Simulation summary

Q: What does HSE12 give for a N atom occupying a Te lattice site ($\mathrm{N_{Te}}$) in V$_{2}$Te (P4/nmm) (substitution level 1/8)?
A: The N(E) within ~0.4 eV of E$_{F}$ is 0.434 states/eV per atom.

Q: What does hybrid DFT (HSE06) give for a neutral Mg vacancy in Mg2Au4CuSn (R-3m) (32-atom cell)?
A: The N(E) within ~0.4 eV of E$_{F}$ is 0.251 states/eV per atom.

Q: What does vdW-DF give for Sc3PTe (P21/m)?
A: The N(E) within ~0.4 eV of E$_{F}$ is 0.830 states/eV per atom.

Q: What does hybrid DFT (HSE06) give for a neutral vacancy on the Ag sublattice ($\mathrm{V_{Ag}}$) (site 1 of 3) in BaAg$_{12}$ (C2/m) (calculated in a cell of 26 atoms)?
A: The N(E) within ~0.4 eV of E$_{F}$ is 0.242 states/eV per atom.

Task: estimate the DFT (r2SCAN) result for a Cu atom occupying an Ag lattice site ($\mathrm{Cu_{Ag}}$) in SrAu$_{2}$Ag$_{2}$ (I4/mmm) (substitution level 1/10).
Answer: N(E) within ~0.4 eV of E$_{F}$ 0.328 states/eV per atom

Task: estimate the DFT (r2SCAN) result for Y$_{2}$Pd$_{5}$Ge$_{2}$ (P4/mmm).
Answer: N(E) within ~0.4 eV of E$_{F}$ 0.351 states/eV per atom

Task: estimate the DFT-PBEsol result for a P atom occupying an As lattice site ($\mathrm{P_{As}}$) (site 2 of 2) in La$_{6}$GeAs$_{3}$S$_{2}$ (P$\bar{1}$) (substitution level 1/9).
Answer: N(E) within ~0.4 eV of E$_{F}$ 0.318 states/eV per atom

Q: What does r2SCAN+rVV10 give for an Ag atom occupying a Cu lattice site ($\mathrm{Ag_{Cu}}$) in PtCuTe$_{4}$ (P2/m) (substitution level 1/8)?
A: The N(E) within ~0.4 eV of E$_{F}$ is 0.492 states/eV per atom.

Task: estimate the r2SCAN-L result for Yb$_{2}$PdIr$_{3}$ (R$\bar{3}$m).
Answer: N(E) within ~0.4 eV of E$_{F}$ 0.712 states/eV per atom

Task: estimate the DFT (r2SCAN) result for In substituting for Hf (13-fold site) in Hf5Te4 (I4/m) (1 in 15).
Answer: N(E) within ~0.4 eV of E$_{F}$ 0.519 states/eV per atom

Q: What does DFT-PBEsol give for a neutral vacancy on the Ge sublattice ($\mathrm{V_{Ge}}$) (site 4 of 10) in Ge$_{10}$SiC (Cm) (calculated in a cell of 36 atoms)?
A: The N(E) within ~0.4 eV of E$_{F}$ is 0.230 states/eV per atom.

Q: What does r2SCAN+D3(BJ)-ATM give for Zr$_{2}$TaNb$_{3}$N$_{2}$ (Imma)?
A: The N(E) within ~0.4 eV of E$_{F}$ is 0.679 states/eV per atom and the alloy formation enthalpy from the P4/nmm parent compounds ZrNb$_{2}$N and ZrTa$_{2}$N is 0.602 meV per atom.